formula; theory; remark; reaction energy ΔE for host + Mg(s) → Mg-substituted host + Mo(s) [eV]; solute segregation energy (zero at the corresponding site 5.0 Å deep, negative where this site is more stable) [eV]
Si-terminated tetragonal MoSi2(112) with one Mo atom 3.1 Å below the surface replaced by Mg; RPBE on rescaled rev-vdW-DF2 geometries; "the same calculation in rev-vdW-DF2 missed its lab check on pure metals; a host atom moved far off its site"; 2.58; -0.35